Calculated properties

Compound	Symmetry	Case	Functional	Remark	Result
InGa2Al3P6	Pm	+1.5% biaxial strain in the (010) plane, other dimensions held	GFN1-xTB (tight binding)	-	energy relative to the unstrained cell 5.033 meV/atom; mean in-plane stress, positive in tension 2.328 GPa
Zr4GeSb7	Pm, No. 6	+0.8% biaxial strain in the (001) plane	PET-MAD-S 1.6 (machine-learned potential)	-	energy relative to the unstrained cell 1.556 meV/atom; mean in-plane stress, positive in tension 1.290 GPa
GaB5N5P	P3m1, No. 156	-1.2% biaxial strain in the (0001) plane	PET-OMat-S (machine-learned potential)	-	energy relative to the unstrained cell 3.796 meV/atom; mean in-plane stress, positive in tension -6.640 GPa
ScAl3C3	P6_3/mmc, No. 194	+0.5% uniaxial strain along [0001]	CHGNet 0.3.0 (machine-learned potential)	-	energy relative to the unstrained cell 0.155 meV/atom; uniaxial stress, positive in tension 0.784 GPa
PdNi3Sn4	Pm, No. 6	+3% biaxial strain in the (100) plane, other dimensions held	PBEsol	doubtful	energy relative to the unstrained cell 19.78 meV/atom
Co3Pd2Ni3	Pm, No. 6	+2% biaxial strain in the (001) plane, other dimensions held	MACE-MPA-0 (machine-learned potential)	-	energy relative to the unstrained cell 12.83 meV/atom; mean in-plane stress, positive in tension 7.883 GPa
ordered In0.125Ga0.5Al0.375Sb	R3m, No. 160	+1.2% biaxial strain in the (10-10) plane	PBEsol	-	energy relative to the unstrained cell 2.486 meV/atom; mean in-plane stress, positive in tension 1.148 GPa
Ga3Al2P5	Cm	-1% uniaxial strain along [100]	GFN1-xTB (tight binding)	-	energy relative to the unstrained cell 0.798 meV/atom; uniaxial stress, positive in tension -1.174 GPa
ordered Sc0.5In0.25Al0.25N	P4/mmm, No. 123	-1.5% uniaxial strain along [001]	PET-OMAD-S (machine-learned potential)	-	energy relative to the unstrained cell 2.212 meV/atom; uniaxial stress, positive in tension -4.451 GPa
Ti2CN	R-3m, No. 166	+1.6% uniaxial strain along [0001]	GFN1-xTB (tight binding)	-	energy relative to the unstrained cell 2.558 meV/atom; uniaxial stress, positive in tension 5.052 GPa
thiospinel Sc2MnS4	-	+0.8% uniaxial strain along [001]	SevenNet-0 (machine-learned potential)	-	energy relative to the unstrained cell 0.186 meV/atom; uniaxial stress, positive in tension 0.357 GPa
orthorhombic BaTiO3	-	-2.4% biaxial strain in the (001) plane	rigid-ion Morse (force field)	doubtful	energy relative to the unstrained cell 16.89 meV/atom; mean in-plane stress, positive in tension -9.118 GPa
ordered PbHf0.5Ti0.5O3	Fm-3m, No. 225	+2.25% biaxial strain in the (001) plane	PBE+U	-	energy relative to the unstrained cell 13.09 meV/atom; mean in-plane stress, positive in tension 6.471 GPa
Ti3Zn	Pmm2	+1.5% biaxial strain in the (001) plane	PET-OMat-S (machine-learned potential)	-	energy relative to the unstrained cell 3.351 meV/atom; mean in-plane stress, positive in tension 2.172 GPa
Ga3AlAs3Sb	Cm	+1.6% uniaxial strain along [001]	PET-OMat-S (machine-learned potential)	-	energy relative to the unstrained cell 1.791 meV/atom; uniaxial stress, positive in tension 1.447 GPa
W4Se5Te3	Cm	+1.6% biaxial strain in the (100) plane	PET-OMAD-S+D3(BJ) (machine-learned potential)	-	energy relative to the unstrained cell 6.852 meV/atom; mean in-plane stress, positive in tension 3.281 GPa
PbGe4	I-4m2	+1.2% biaxial strain in the (001) plane	PBEsol	-	energy relative to the unstrained cell 1.990 meV/atom; mean in-plane stress, positive in tension 1.007 GPa
ordered PbSe0.5Te0.5	R-3m, No. 166	+2% biaxial strain in the (0001) plane	PET-MAD-S 1.6 (machine-learned potential)	-	energy relative to the unstrained cell 3.999 meV/atom; mean in-plane stress, positive in tension 0.999 GPa
nitratine (NaNO3)	R-3c, No. 167	+2.4% biaxial strain in the (0001) plane, other dimensions held	PET-OMAD-S (machine-learned potential)	-	energy relative to the unstrained cell 3.295 meV/atom; mean in-plane stress, positive in tension 1.697 GPa
In2Al3As5	C2	-2% biaxial strain in the (001) plane	SevenNet-l3i5+D3(BJ) (machine-learned potential)	-	energy relative to the unstrained cell 5.980 meV/atom; mean in-plane stress, positive in tension -1.898 GPa
SnSi2	I-4m2	+0.8% biaxial strain in the (110) plane	LDA	-	energy relative to the unstrained cell 1.163 meV/atom; mean in-plane stress, positive in tension 0.977 GPa
ordered In0.6Ga0.4P0.4As0.6	R3m, No. 160	+1% biaxial strain in the (0001) plane	r2SCAN+rVV10	-	energy relative to the unstrained cell 2.152 meV/atom; mean in-plane stress, positive in tension 1.371 GPa
ZnRh2O4 spinel	-	-1% biaxial strain in the (001) plane	CHGNet 0.3.0 (machine-learned potential)	-	energy relative to the unstrained cell 0.931 meV/atom; mean in-plane stress, positive in tension -1.380 GPa
CsHgBr3	Pm-3m, No. 221	-2% uniaxial strain along [111]	PBEsol	-	energy relative to the unstrained cell 0.955 meV/atom; uniaxial stress, positive in tension -0.440 GPa
CdCl2-type NiCl2	R-3m	-2% biaxial strain in the (0001) plane	PET-OMat-S+D3(BJ) (machine-learned potential)	-	energy relative to the unstrained cell 5.691 meV/atom; mean in-plane stress, positive in tension -2.423 GPa
HfSTe	-	2D form, +0.5% biaxial strain in its plane	PBE	-	energy relative to the unstrained cell 0.420 meV/atom; mean in-plane stress, positive in tension 0.348 N/m
Ni3Pb2S2	R-3m	-1% biaxial strain in the (0001) plane	vdW-DF2	-	energy relative to the unstrained cell 1.176 meV/atom; mean in-plane stress, positive in tension -0.961 GPa
BaCa2F6	P-3m1	+0.8% biaxial strain in the (0001) plane	PBEsol	-	energy relative to the unstrained cell 0.384 meV/atom; mean in-plane stress, positive in tension 0.862 GPa
ordered In0.5Ga0.5N	Cm, No. 8	+3% uniaxial strain along [100]	PET-OMat-S (machine-learned potential)	-	energy relative to the unstrained cell 7.374 meV/atom; uniaxial stress, positive in tension 5.672 GPa
ordered Cd0.5Hg0.5S0.5Te0.5	P3m1, No. 156	+2.4% uniaxial strain along [0001]	Stillinger-Weber (force field)	-	energy relative to the unstrained cell 3.458 meV/atom; uniaxial stress, positive in tension 1.601 GPa
gamma-InSe	-	-2% uniaxial strain along [0001]	SevenNet-0+D3(BJ) (machine-learned potential)	-	energy relative to the unstrained cell 1.038 meV/atom; uniaxial stress, positive in tension -0.684 GPa
ordered AlP0.25As0.75	Cm, No. 8	-2.25% biaxial strain in the (001) plane	GFN1-xTB (tight binding)	-	energy relative to the unstrained cell 7.780 meV/atom; mean in-plane stress, positive in tension -2.646 GPa